formula, symmetry, method, remark, mixing enthalpy with respect to P-1 NaH4N3C3O4 and P-1 LiH4N3C3O4 [meV per atom]
NaLiH8N6C6O8, P1, r2SCAN+D3(BJ), doubtful: it includes the strain energy of another functional's geometry, 2.723